Calculated properties

TPSS run on α-cristobalite O2Si [P41212] finished: harmonic average of the effective mass of holes over crystal directions = 1.715 mₑ
r²SCAN+SOC run on CoNi2Si3 [P4/mmm] finished: average DOS within approximately ±0.2 eV of the Fermi level = 0.381 states/eV per atom
HSE run on Ca2Lu3O8Sc [Cm] finished: volume = 13.0 Å³/atom
r²SCAN run on MgZn7S4Se4 [P3m1] finished: harmonic average of the effective mass of holes over crystal directions = 0.450 mₑ
r²SCAN run on Ag4Au2Mn2Pd3 [C2/m], spins alternating (001) planes finished: volume = 16.2 Å³/atom
GGA-PBEsol run on Heusler Fe2GaTi (remark: doubtful: the cells may differ in a second way, such as a distortion that only some of them made, so their differences needn't come from the stated change) finished: average DOS within approximately ±0.2 eV of the Fermi level = 0.859 states/eV per atom
GGA-PBEsol run on CGa2GeV4 [P-3m1] finished: average DOS within approximately ±0.2 eV of the Fermi level = 0.814 states/eV per atom
r²SCAN run on Ti3MoSe6 [R-3] finished: average DOS within approximately ±0.2 eV of the Fermi level = 0.598 states/eV per atom, spin polarization P close to the Fermi level = 19.57 %, maximum local spin moment = 1.662 μB
r²SCAN run on Cu8Ni2RhRu [I4/mmm] finished: ΔE_f = 0.10 eV atom⁻¹
r²SCAN run on Ag2Mn3Rh [Amm2] (remark: not the ground state) finished: ΔE_f = -0.03 eV atom⁻¹
HSE run on Cs2Se4U [I4/mmm] (remark: without LO-TO splitting) finished: highest optical phonon frequency at Γ = 249 1/cm
BEEF-vdW run on Ru3NiGa2 [P-3m1] finished: ΔE_f = -0.13 eV atom⁻¹